{"compound": "SiC", "space_group": "F4̄3m, #216", "system": "Frank partial of vacancy type, (111) stacking fault bounded by 1/3⟨111⟩ partials running along ⟨110⟩, minimum-energy core found, arrayed dipoles with a core-to-core spacing of 13 Å", "method": "r²SCAN", "remark": "not checked against measurements", "lowest change in an atom's Voronoi volume from the bulk (at the Si core) [%]": -8.3, "highest change in an atom's Voronoi volume from the bulk (at the Si core) [%]": 29.2}
{"compound": "α-cristobalite SiO₂(101) surface with a coverage of 4.9 F/nm²", "system": "etch step (*O)2SiF2 + ClF3(g) → (*O)SiF3 + *OClF2 (ClF3 breaking the Si-O back bond; once the site has reacted with 1 HF), computational cell spanning 1.63 nm² in the surface plane", "method": "transition-state theory on HSE06-D3(BJ)//r2SCAN+rVV10 with a CCSD(T) cluster correction", "remark": "r2SCAN+rVV10 missed its lab check on barriers; a lower path may exist", "log10 of the rate of crossing the barrier in s⁻¹ (from the gas at 1 Torr, per free site, 25 °C)": -11.6, "log10 of the rate of crossing the barrier in s⁻¹ (from the gas at 1 Torr, per free site, 250 °C)": -6.5, "log10 of the rate of crossing the barrier in s⁻¹ (from the gas at 1 Torr, per free site, 600 °C)": -3.6, "log10 of the rate constant of crossing the barrier in s⁻¹ (from the adsorbed state, 25 °C)": -4.5, "log10 of the rate constant of crossing the barrier in s⁻¹ (from the adsorbed state, 250 °C)": 2.2, "log10 of the rate constant of crossing the barrier in s⁻¹ (from the adsorbed state, 600 °C)": 5.7}
{"compound": "the Σ33 (118)[1-10] symmetric tilt grain boundary in fcc Cu", "method": "r²SCAN", "remark": "a lower structure may exist; may depend on the cell's size", "radius of the largest interstitial hole, to the nearest nucleus [Å]": 1.91}
{"compound": "Mo(NMe2)4 adsorbed on hydroxylated monoclinic ZrO2(-111), with 4.5 bridging OH per nm²", "system": "0.75 intact molecules per nm²", "method": "r2SCAN+rVV10", "remark": "a lower magnetic state wasn't used; at best metastable, as a reacted form is lower in r2SCAN+rVV10; a bond of the surface opens", "shortest bond from adsorbate Mo to surface O [Å]": 2.15, "shortest bond from adsorbate N to surface Zr [Å]": 2.37, "shortest hydrogen bond (O-H···N, from the surface's H to the acceptor) [Å]": 1.76, "largest change in Mo-N bond length on adsorption [Å]": 0.317, "largest change in C-N bond length on adsorption [Å]": 0.020, "largest change in C-H bond length on adsorption [Å]": -0.013}
{"compound": "Si dangling bond back-bonded to two N and one O near the Si₄O₅N₂/Si(001) interface", "system": "4.1 Å into the amorphous Si4O5N2 from interface 1, total charge 0, reaction: Si-H → bare Si + H on a nearby anion", "method": "r²SCAN", "remark": "one path at one site in one model; an end point may not be fully relaxed; more than one step, with one saddle converged; not checked against measurements", "reverse barrier [eV]": 1.30}
{"compound": "amorphous In-Ga-Zn oxide (In:Ga:Zn = 1:1:4)", "system": "Zn atom (bonded to 4 O at 1.91 to 2.01 Å), defect-free, quenched sample 2", "method": "LAK on r2SCAN geometries", "remark": "such values missed their lab check; a learned potential made the glass", "quadrupole coupling C_Q of ⁶⁷Zn [MHz]": 16.5}
{"compound": "bond scission in C₂H₅* yielding C₂H₄* + H* on Al-terminated RuAl(100) after adsorption of an additional 9.3 Al atoms nm⁻²", "system": "1.07 nm² of surface per periodic cell", "method": "harmonic transition-state theory on rev-vdW-DF2", "remark": "this method missed its lab check on clean surfaces' barriers", "log10 of the forward rate constant in s⁻¹ (200 °C)": -2.7, "log10 of the forward rate constant in s⁻¹ (300 °C)": -0.2, "log10 of the forward rate constant in s⁻¹ (400 °C)": 1.7, "log10 of the backward rate constant in s⁻¹ (300 °C, per site at unit coverages)": 3.3}
{"compound": "clean TiN (100) facet", "system": "reaction Ru(chd)(CO)3 → RuC9H8O3* (in which its C bonds to the surface's N; Ru(chd)(CO)3 = tricarbonyl(1,3-cyclohexadiene)ruthenium), cell footprint 1.16 nm²", "method": "r2SCAN+rVV10", "length of the new C-N bond in the product [Å]": 1.39}
{"compound": "hydroxylated α-Al₂O₃(0001) surface with 15.3 bridging OH groups per nm²", "system": "C atom (in C2H5Al; bonded to 2 H, C and Al) of the adsorbed product of the step O-H* + O-AlEt2* → (O)2AlEt* + C2H6 (earlier: AlEt3 monomer binds at O-H and loses Et as C2H6), adsorbate coverage of 0.73 per nm²", "method": "PBEsol ΔSCF on r2SCAN+rVV10 geometries", "remark": "not checked against measurements; the product may have lower forms", "core-level C 1s binding-energy shift (relative to C bonded to 2 H, C and Al in gaseous AlEt3) [eV]": -1.25}
{"compound": "AlAs", "system": "point defect Mg_Al, q = -1, n_def = 1 × 10²⁰ cm⁻³, no scattering by free carriers", "method": "r2SCAN + T-matrix and Boltzmann transport", "remark": "this method missed its lab check on dopants that give free carriers; the defect's scattering is probably a little low", "mean phonon-defect scattering rate (0.5 THz) [ns⁻¹]": 0.0082, "mean phonon-defect scattering rate (1 THz) [ns⁻¹]": 0.14, "mean phonon-defect scattering rate (1.5 THz) [ns⁻¹]": 1.0, "mean phonon-defect scattering rate (2 THz) [ns⁻¹]": 8.0, "mean phonon-defect scattering rate (3 THz) [ns⁻¹]": 55, "mean phonon-defect scattering rate (4 THz) [ns⁻¹]": 30}
{"compound": "gaseous Ta(GeH3)Cl4", "system": "name: tetrachloro(germyl)tantalum", "method": "ωB97M-V//ωB97X-D3(BJ)", "remark": "not checked against measurements", "vertical ionization energy [eV]": 9.55, "adiabatic ionization energy (the cation is rearranged) [eV]": 7.98, "vertical electron affinity [eV]": 2.14, "adiabatic electron affinity [eV]": 2.55, "anion vertical detachment energy [eV]": 2.94}
{"compound": "CuAu-I ordered In₀.₅Ga₀.₅As", "system": "point defect V_Ga, chemically ordered alloy, most stable configuration at every charge state", "method": "DD-r2SCAN", "remark": "not checked against measurements", "transition level above valence band (-2/-3) [eV]": 0.54, "pressure coefficient of the transition level's height above the valence band (-2/-3) [meV/GPa]": -2, "pressure coefficient of the transition level's depth below the conduction band (-2/-3) [meV/GPa]": 102}
{"compound": "Nb–Cl bond cleavage in adsorbed NbCl, leaving Nb* and Cl*, on NbSi₂(101̄2) with Si termination", "method": "rev-vdW-DF2", "remark": "this method puts whole depositions too far uphill; the surface itself rearranges", "reaction energy (each species adsorbed separately) [eV]": 0.78}
{"compound": "Σ19 (331)[1-10] symmetric tilt grain boundary in CsCl-type NiAl", "method": "r²SCAN", "remark": "not checked against measurements; a lower structure may exist", "grain boundary energy [J/m²]": 1.379, "excess volume per area [Å]": 0.32}
{"compound": "CH₂OH(a) → HCHO(a) + H(a) on the Mo(321) facet", "method": "optB88-vdW//rev-vdW-DF2", "remark": "not checked against measurements", "reaction energy (each species adsorbed separately) [eV]": -1.24}
{"compound": "gas-phase reaction TeH(SiH3) → TeH + SiH3", "method": "ωB97M(2)//PBE0-D3(BJ)", "remark": "spin-orbit coupling is treated only roughly", "bond dissociation enthalpy at 298 K [kJ/mol]": 264.7}
{"compound": "clean (111) surface of iridium", "system": "C atom (in CH2; bonded to 2 H, and to 2 Ir of the surface) of the adsorbed product of the step Me* → CH2* + H* (earlier: Me is adsorbed alone), adsorbate coverage of 0.98 per nm²", "method": "r2SCAN+rVV10", "remark": "the product may have lower forms", "bond length C-H [Å]": 1.09, "shortest bond length C-Ir (to the surface) [Å]": 2.05, "longest bond length C-Ir (to the surface) [Å]": 2.08, "height above the adsorbate-free surface's top heavy atom [Å]": 1.7}
{"compound": "low-density amorphous InGaZnO₄ (5.53 g/cm³)", "system": "Ga atom (bonded to 4 O; 2.80 Å from the defect) at interstitial H (charge +1; as a hydroxyl; nearest metals In at 2.6 Å, In at 2.6 Å, Ga at 2.8 Å, Zn at 3.1 Å and In at 3.1 Å)", "method": "LAK on r2SCAN geometries", "remark": "such values missed their lab check; a learned potential made the glass; includes a lasting rearrangement of the glass", "quadrupole coupling C_Q of ⁷¹Ga [MHz]": -20.0}
{"compound": "SiMe2(NMe2)2 adsorbed on Ru(0001), with a full layer of H in fcc hollows", "system": "0.99 intact molecules per nm²", "method": "rev-vdW-DF2", "remark": "not checked against measurements; at best metastable, as a reacted form is lower in r2SCAN+rVV10", "adsorption energy (negative if bound) [eV]": -0.60}
{"compound": "Y4Co3Ga16", "space_group": "P4/mmm", "system": "r2SCAN structure", "method": "r2SCAN + SOC + Boltzmann transport with a constant mean free path", "remark": "the same calculation in r2SCAN missed its lab check; so anisotropic that a polycrystal's value can lie far from the mean", "ordinary weak-field Hall coefficient at 295 K (negative if electron-like) (field along a) [×10⁻¹⁰ m³/C]": -17.4, "ordinary weak-field Hall coefficient at 295 K (negative if electron-like) (field along c) [×10⁻¹⁰ m³/C]": 0.707, "ordinary weak-field Hall coefficient at 295 K (negative if electron-like) (averaged over directions) [×10⁻¹⁰ m³/C]": -11.3}
{"compound": "HfO₂(100) thin-film capacitor (tetragonal P42/nmc phase, W(110) electrodes, short-circuited)", "system": "8 cation planes thick, clamped to the polar phase's lattice, pseudocubic indices, fourfold axis in the plane along the polar phase's long axis, bcc W strained to fit the film, abrupt single-domain model, planes counted from an interface, mean of both sides", "method": "r2SCAN+rVV10", "remark": "not checked against measurements", "mean cation Bader charge in cation plane 1 [e]": 2.36, "mean cation Bader charge in cation plane 2 [e]": 2.65, "mean cation Bader charge in cation plane 3 [e]": 2.66, "mean cation Bader charge in cation plane 4 [e]": 2.66}
{"compound": "AlB2-type TaB2", "space_group": "P6/mmm", "method": "PBEsol + Boltzmann transport with electron-phonon scattering", "remark": "the same calculation in r2SCAN missed its lab check on Hall coefficients for a constant mean free path", "ordinary weak-field Hall coefficient at 295 K (negative if electron-like) (field along a) [×10⁻¹⁰ m³/C]": -1.05, "ordinary weak-field Hall coefficient at 295 K (negative if electron-like) (field along c) [×10⁻¹⁰ m³/C]": -0.900, "ordinary weak-field Hall coefficient at 295 K (negative if electron-like) (averaged over directions) [×10⁻¹⁰ m³/C]": -0.998, "phonon-limited Hall mobility at 295 K (from the means over directions) [cm²/(V s)]": 11}
{"compound": "an isolated pair of neutral C and Ti atoms", "system": "lowest electronic state found, positive if the Ti end is positive", "method": "scalar-relativistic r2SCAN", "dipole moment (0.1 Å apart) [D]": 2.15, "dipole moment (0.125 Å apart) [D]": 3.92, "dipole moment (0.15 Å apart) [D]": 3.81, "dipole moment (0.2 Å apart) [D]": 3.45, "dipole moment (0.25 Å apart) [D]": 3.00, "dipole moment (0.3 Å apart) [D]": 2.47}
{"compound": "a-Si₂N₂O surface with 1.7 NH₂ nm⁻², 3.4 OH nm⁻² and 3.4 NH nm⁻²", "system": "SiHCl3 adsorbed, cell footprint 1.18 nm²", "method": "r2SCAN+rVV10", "remark": "includes a surface proton's move; one patch of a glass that a learned potential made; the slab has a lower form", "change in the cell's dipole moment on adsorption (positive if its positive end points outward) [e Å]": -0.77, "zero-point correction to the adsorption energy [eV]": 0.08, "harmonic entropy of adsorption (250 °C, 1 bar) [J/(mol K)]": -194}
{"compound": "amorphous indium-zinc oxide (1:1 In:Zn)", "system": "In atom (bonded to 5 O at 2.05 to 2.25 Å), defect-free, melt-quenched sample 4", "method": "HSE06 on r2SCAN geometries", "remark": "such values missed their lab check, which had only other elements; a learned potential made the glass", "quadrupole coupling C_Q of ¹¹⁵In [MHz]": 147}
{"compound": "gaseous RuF(CO)⁻", "system": "triplet, anion of: carbonylfluororuthenium", "method": "PBE0-D3(BJ)//ωB97X-D3(BJ)", "remark": "the singlet is spin-contaminated, so the true gap is probably about twice this", "electronic energy of the singlet relative to the triplet [eV]": 0.36}
{"compound": "isolated neutral He–Cs atom pair", "system": "most stable electronic state found, E = 0 for the dissociated atoms", "method": "scalar-relativistic LDA", "remark": "not checked against measurements", "interaction energy (0.1 Å apart) [eV]": 7342.8, "interaction energy (0.125 Å apart) [eV]": 5090.5, "interaction energy (0.15 Å apart) [eV]": 3732.9, "interaction energy (0.2 Å apart) [eV]": 2227.8, "interaction energy (0.25 Å apart) [eV]": 1425.8, "interaction energy (0.3 Å apart) [eV]": 953.4}
{"compound": "amorphous InGaZnO_x (In/Ga/Zn molar ratio 1/3/2)", "system": "Zn atom (bonded to 4 O; 3.69 Å from the defect) at an O vacancy holding one H (charge +1; as H on metal; the missing O was bonded to 1 In, 1 Ga and 2 Zn; nearest metals Ga at 1.8 Å, Zn at 1.9 Å, In at 2.4 Å, Zn at 2.6 Å and Ga at 3.6 Å)", "method": "HSE06 on r2SCAN geometries", "remark": "such values missed their lab check; a learned potential made the glass", "quadrupole coupling C_Q of ⁶⁷Zn [MHz]": -22.9}
{"compound": "β-Ga₂O₃", "system": "C_O–C_O center, most stable geometry for each charge state", "method": "HSE06", "remark": "the supercell may bias an open shell's anisotropy; its two charges lie on unlike sites or axes; a charge isn't stable at this strain; not checked against measurements", "transition level above the valence band top at +2% biaxial strain in the (001) plane (+1/-1) [eV]": 2.636}
{"compound": "gaseous Mn(dmamp)2", "system": "dmamp: 1-dimethylamino-2-methyl-2-propoxo", "method": "PBE0-D3(BJ)", "Mn-O distance (centre to ligand) [Å]": 1.911, "Mn-N distance (centre to ligand) [Å]": 2.328, "intrinsic atomic orbital charge on the central Mn [e]": 1.30, "Bader charge on the central Mn [e]": 1.41}
{"compound": "m-HfO₂", "system": "point defect C_O, on O bonded to 3 Hf at 2.08 Å on average, magnetization 1 μB per cell at charge +1 and 0 μB per cell at charge 0, not the lowest-energy form at charge 0", "method": "HISS", "remark": "it has rearranged away from the named sites; one charge is never the lowest (negative U); this method missed its lab check", "transition level above valence band (+1/0) [eV]": 4.16, "transition level below conduction band (+1/0) [eV]": 2.42}
{"compound": "the aqueous cleavage of the Si-O bond of Si(OH)F2-OH by HF", "system": "3 further explicit waters, etchant at 1 mol/L, associative path", "method": "DLPNO-CCSD(T)/CBS//B3LYP-D4 plus ωB97M-V/SMD solvation", "remark": "this method missed its lab check; the vibrations don't confirm a saddle", "Gibbs energy of the third transition state relative to the separated reactants (Si-O breaks, 25 °C) [kJ/mol]": 21.9}